Calculated properties

- Sn<sub>2</sub>CdZnO<sub>6</sub> in R32: HSE06 (remark: doubtful: the cell and its end members may not have kept one structure) mixing enthalpy with respect to R-3c CdSnO<sub>3</sub> and R-3c ZnSnO<sub>3</sub> 21.28 meV/atom